Compound & System & Theory & Remark & Result \\
\hline
HfSiO$_{4}$ (amorphous) & reaction Hf-O + HBr → Hf-Br + H-O of one molecule with one Hf-O bond, at one 2.17 Å bond picked as typical, with the attacked Hf bonded to 6 O, and the leaving O to 3 Hf at angles of 104° and 121° to the bond & r2SCAN+rVV10 & a learned potential made the glass; other bonds change too; the molecule falls apart with no barrier & zero-point correction to the reaction energy (from the free gas and the empty glass) 0.15 eV \\
(2×1)-reconstructed Si$_{0.5}$Ge$_{0.5}$(100) surface with each dimer atom terminated by one hydrogen atom & etch step (*Ge)(*Si)(*SiH)GeH + H2O2(g) → (*Ge)(*Si)GeH(OH) + *SiH(OH) (H2O2 breaking the Ge-Si dimer bond), at the Ge that starts bonded to H at 1.54, Si at 2.40, Si at 2.46 and Ge at 2.44 Å, whose 2.46 Å bond breaks, 1.22 nm² cell & r2SCAN+rVV10 & one random arrangement of the alloy & zero-point correction to the reaction energy (from the separated reactants to the product) 0.06 eV \\
Ge(110) with every top Ge atom bearing a single F & etch step (*Ge)(*GeF)GeF2 + H(g) → (*GeF)GeHF2 + *Ge• (H• breaking the Ge-Ge back bond; once the site has reacted with 1 F2), 1.36 nm² cell & r2SCAN+rVV10 & - & zero-point correction to the reaction energy (from the separated reactants to the product) 0.20 eV \\
clean GaP(110) slab & etch step COF2(g) → COF (on 1 P) + F (on 1 Ga) (COF2 breaking its C-F bond), 1.25 nm² cell & r2SCAN+rVV10 & - & zero-point correction to the reaction energy (from the separated reactants to the product) -0.01 eV \\
clean InP(110) slab & etch step (*Br)(*P)InBr2 → the surface without it + InBr3(g) (InBr3 leaving; once the site has reacted with 3 Br2), 1.47 nm² cell & r2SCAN+rVV10 & - & zero-point correction to the reaction energy (to the separated products) -0.02 eV \\
amorphous Zn2SiO4 & reaction Si-O + H2 → Si-H + H-O of one molecule with one Si-O bond, at one 1.6 Å bond picked for a low transition state, with the attacked Si bonded to 4 O, and the leaving O to 1 Si and 1 Zn at an angle of 109° to the bond & r2SCAN+rVV10 & a learned potential made the glass; other bonds change too; reducing the cations instead may be far more favourable & zero-point correction to the reaction energy (from the free gas and the empty glass) 0.27 eV \\
pristine α-Al$_{2}$O$_{3}$(1$\bar{1}$02) & etch step *AlCl2 + HCl(g) → *AlCl2-Cl + H (on 1 Cl) (HCl splitting its H-Cl bond; once the site has reacted with 2 HCl), 1.22 nm² cell & r2SCAN+rVV10 & other bonds change too; the product isn't quite the equation's & zero-point correction to the reaction energy (from the separated reactants to the product) 0.04 eV \\
α-AlF3(01-12) at its fivefold site & ligand transfer F* + NbCl5 → Cl* + NbFCl4, which hands Cl to a top Al atom (originally bonded to 5 F), 1.92 nm² cell & r2SCAN+rVV10 & the ligand ends on another atom & zero-point correction to the reaction energy (from the separated reactants to the separated products) -0.01 eV \\
mono-F-terminated Si(100)-(2×1) (one F bonded to each dimer atom) & etch step (*O)(*Si)(*SiF)SiF + F(g) → (*O)(*Si)SiF2 + *SiF• (F• breaking the Si-Si dimer bond; O inserted in one of its back bonds), 1.18 nm² cell & r2SCAN+rVV10 & - & zero-point correction to the reaction energy (from the separated reactants to the product) 0.06 eV \\
OH-terminated α-cristobalite SiO$_{2}$(101) with 4.9 OH nm⁻² as single silanols & reaction O-H* + ZrCp(NMe2)3 → O-Zr(NMe2)3* + CpH (first ligand exchange), 1.63 nm² cell & r2SCAN+rVV10 & other bonds change too & zero-point correction to the reaction energy (from the separated reactants to the separated products) -0.06 eV \\
hydroxylated bixbyite In2O3(111), with 3.4 bridging OH per nm² & etch step *In + *OH + HBr(g) → *In-Br + H2O(g) (HBr turning OH into H2O), 1.78 nm² cell & r2SCAN+rVV10 & - & zero-point correction to the reaction energy (from the separated reactants to the separated products) 0.09 eV \\
(01$\bar{1}$2) facet of InF$_{3}$ & ligand transfer F* + Zn(CH3)2 → CH3* + ZnF(CH3), which hands CH3 to a top In atom (originally bonded to 6 F), 1.17 nm² cell & r2SCAN+rVV10 & the product has a lower form & zero-point correction to the reaction energy (from the separated reactants to the separated products) 0.00 eV \\
Ta$_{3}$N$_{5}$ (amorphous) & reaction Ta-N + HCl → Ta-Cl + H-N of one molecule with one Ta-N bond, at one 1.97 Å bond picked for a low transition state, with the attacked Ta bonded to 5 N, and the leaving N to 3 Ta at angles of 100° and 135° to the bond & r2SCAN+rVV10 & a learned potential made the glass; other bonds change too; the molecule falls apart with no barrier; the attacked bond doesn't fully break & zero-point correction to the reaction energy (from the free gas and the empty glass) 0.18 eV \\
bare cubic TaN(100), distorted & reaction MoO2Cl* → MoO2* + Cl* (further dissociation; following MoO2Cl2 → MoO2Cl* + Cl*; the grafted Mo is bonded to one N and one Ta of the surface), 1.54 nm² cell & r2SCAN+rVV10 & its electronic state is in doubt; other bonds change too; the ideal slab's distortion is peculiar to this cell; the starting surface has a lower form & zero-point correction to the reaction energy 0.02 eV \\
bare GaAs(110) & etch step F2(g) → F (on 1 As) + F (on 1 Ga) (F2 breaking its F-F bond), 1.35 nm² cell & r2SCAN+rVV10 & - & zero-point correction to the reaction energy (from the separated reactants to the product) 0.04 eV \\
clean Ru(10$\bar{1}$0) surface & etch step XeF2(g) → F (on 1 Ru) + XeF (on 2 Ru) (XeF2 breaking its Xe-F bond), 0.92 nm² cell & r2SCAN+rVV10 & its electronic state is in doubt; r2SCAN+rVV10's magnetism here may be an artefact & zero-point correction to the reaction energy (from the separated reactants to the product) -0.01 eV \\
amorphous Si$_{3}$N$_{4}$ terminated with 4.3 F atoms and 4.3 NH groups per nm² & etch step (*N)2(*NH)SiF + HF(g) + HF(g) → (*N)(*NH)SiF2 + *NH + HF(g) (HF breaking the Si-N back bond (to *N), with a second HF as the proton's relay), at the Si that starts bonded to F at 1.59, N at 1.69, N at 1.80 and N at 1.84 Å, whose 1.80 Å bond breaks, 1.16 nm² cell & r2SCAN+rVV10 & a ligand bridges two atoms, which the equation doesn't show; its edge-sharing tetrahedra may be unusually reactive; one patch of a glass that a learned potential made; one site of one small amorphous model; the surface is metastable, as it has a lower form & zero-point correction to the reaction energy (from the separated reactants to the separated products) 0.16 eV \\
hydrogen-terminated Si(111) surface & reaction Cl(g) + H* → HCl(g) (abstraction by a radical) at a surface Si atom, 1.15 nm² cell & r2SCAN+rVV10 & other bonds change too & zero-point correction to the reaction energy (from the separated reactants to the separated products) -0.03 eV \\
bare Au(111) & etch step ClF3(g) → ClF2 (on 2 Au) + F (on 2 Au) (ClF3 breaking its Cl-F bond), 1.16 nm² cell & r2SCAN+rVV10 & - & zero-point correction to the reaction energy (from the separated reactants to the product) -0.04 eV \\
(100) facet of LiF & ligand transfer F* + SiI(CH3)3 → I* + SiF(CH3)3, which hands I to a top Li atom (originally bonded to 5 F), 1.18 nm² cell & r2SCAN+rVV10 & the product has a lower form & zero-point correction to the reaction energy (from the separated reactants to the separated products) 0.05 eV \\
amorphous Si$_{2}$N$_{2}$O with 1.7 × 10¹⁴ NH$_{2}$/cm², 3.4 × 10¹⁴ OH/cm² and 3.4 × 10¹⁴ NH/cm² & etch step (*NH)2(*O)SiF + H2O(g) → (*NH)2SiF(OH) + *OH (H2O breaking the Si-O back bond), at the Si that starts bonded to F at 1.59, O at 1.64, N at 1.69 and N at 1.71 Å, whose 1.64 Å bond breaks, 1.18 nm² cell & r2SCAN+rVV10 & its edge-sharing tetrahedra may be unusually reactive; one patch of a glass that a learned potential made; one site of one small amorphous model; the surface is metastable, as it has a lower form & zero-point correction to the reaction energy (from the separated reactants to the product) 0.08 eV \\
Re(0001) + 3.8 F nm⁻² (terrace) & etch step *ReF4 + *F → ReF5(g) (the Re is an adatom, and takes F from the terrace), 1.05 nm² cell & r2SCAN+rVV10 & the open-shell product is less sure & zero-point correction to the reaction energy (to the separated products) -0.01 eV \\
GaN(10$\bar{1}$0) with all top-layer Ga and N atoms singly terminated by NH$_{2}$ and H, respectively & etch step *NH + HF(g) → F (held as an anion, near the surface but with no covalent bond to it) + *NH-H (HF splitting its H-F bond), 0.99 nm² cell & r2SCAN+rVV10 & other bonds change too & zero-point correction to the reaction energy (from the separated reactants to the product) 0.09 eV \\
Si$_{4}$O$_{5}$N$_{2}$ (amorphous) & reaction Si-N + HCl → Si-Cl + H-N of one molecule with one Si-N bond, at one 1.73 Å bond picked as typical, with the attacked Si bonded to 2 O and 2 N, and the leaving N to 3 Si at angles of 123° and 125° to the bond & r2SCAN+rVV10 & a learned potential made the glass; the attacked bond doesn't fully break & zero-point correction to the reaction energy (from the free gas and the empty glass) 0.17 eV \\